First-principles data

DFT-HSE06 gives a complex of a Mn-for-Ga substitution and a Cd-for-Ga substitution in GaN (charge 0, spin 3/2, about Cs symmetry, nucleus: Cd with 4 N at 2.16 to 2.26 Å, part of the defect, 3.21 Å from the atom with the most spin) a N↑ − N↓ in the atom's Voronoi cell of 0.002 electrons, a s contribution to the site's PAW-sphere spin magnetisation of 0.003 electrons, a p contribution to the site's PAW-sphere spin magnetisation of 0.001 electrons and a Nd↑ − Nd↓ in the atom's PAW sphere of -0.003 electrons. HSE06 ΔSCF on r2SCAN geometries gives a complex of a Zn-for-In substitution and a Ga-for-In substitution in bixbyite In2O3 (charge -1, on the In site with 6 O at 2.18 Å and the In site with 6 O at 2.13 to 2.23 Å, atom: O with 1 Ga at 1.99 Å, 2 In at 2.12 to 2.19 Å and 1 Zn at 2.30 Å, 2.0 Å from the defect) (remark: such values missed their lab check) an O 1s BE shift vs. pristine crystal of -0.79 eV. r2SCAN ΔSCF on r2SCAN+rVV10 geometries predicts that a surface O atom (bonded to 2 H and Al; donating an H bond to O; 0.1 Å below the adsorbate-free surface's top heavy atom) beside reacted HBr (split into Br (on Al) and H (on O)) on hydroxylated α-Al2O3(0001), with 5.1 terminal OH and 5.1 bridging OH per nm² (coverage 0.73 per nm²) (remark: its lab check passed, but had no case like this; other products may be lower) has an O 1s binding energy (referenced to the vacuum level of the adsorbate-free surface, calibrated to one measured line) of 539.71 eV, an O 1s BE shift from the substrate signal of 3.19 eV, an O 1s initial-state shift vs. the substrate line of 2.04 eV and a core-hole screening contribution to the O 1s BE shift relative to the substrate signal of 1.15 eV. RPBE ΔSCF on r2SCAN+rVV10 geometries gives a C atom (in C11H10Co2O5; bonded to O and Co, and to Ir of the surface; one of 2 alike) of the adsorbed product of the step CCTBA → CO* + C11H10Co2O5* (CCTBA dissociates at its Co-C bond) on pristine Ir(111) (coverage 0.98 per nm²) (remark: not checked against measurements; the product may have lower forms) a core-level C 1s binding-energy shift (relative to C bonded to O and Co in gaseous CCTBA, a mean over 6 such atoms, after adding the adsorbate-free surface's work function) of -2.03 eV. ωB97M-V//ωB97X-D3(BJ) predicts that the homogeneous gas reaction in which SiH3N(CH3)2 and SnCl4 swap ligands to yield SiH2ClN(CH3)2 and SnHCl3 (remark: not checked against measurements) has a ΔH‡(298 K) relative to separated reactants on the singlet surface of 88.0 kJ mol⁻¹. r2SCAN+rVV10 gives a single Al adatom on W(100) (remark: the slab's magnetism may be an artefact) a shortest interatomic distance to W at the equilibrium adsorption site (lowest in energy) of 2.65 Å, an adsorption height at the most stable site, measured from the clean surface's topmost atom of 1.35 Å, a Bader charge in the most favourable adsorption site of 0.80 e and an unsigned Hirshfeld spin moment of the adatom in its ground-state adsorption site of 0.00 μB. r2SCAN+rVV10//rev-vdW-DF2 gives the sublimation of solid Pt2(CO)2Cl4 to gaseous Pt2(CO)2Cl4 (molecular crystal, space group P42/m, 2 formula units per primitive cell) (remark: the same calculation in rev-vdW-DF2 missed its lab check on differences between like compounds) a static sublimation energy without vibrational contributions of 91.7 kJ mol⁻¹ and an enthalpy change on sublimation at 298 K of 87.0 kJ mol⁻¹. DFT-r2SCAN gives an In atom (neighbours O at 2.06, 2.06, 2.19 and 2.20 Å; nearest metal Zn at 2.73 Å; 1.78 Å from the defect) with the most spin in its sphere at an O vacancy with one H 2.6 Å away (charge 0; as H on metal; the missing O was bonded to 3 In and 1 Zn; the metals nearest to the vacant site are In at 1.8 Å, Zn at 1.9 Å, In at 2.2 Å, In at 2.7 Å and In at 3.4 Å) in amorphous In-Zn oxide (In:Zn = 2:1) (remark: a learned potential made the glass; the structure isn't a minimum in HSE06; it may ionize in a larger cell; this form is never the stable one in HSE06) an atomic s spin population ρs in the PAW sphere of 0.057 electrons, a p spin population ρp inside the atom's PAW sphere of 0.079 electrons and a d component of the site-projected spin magnetisation (PAW sphere) of 0.014 electrons.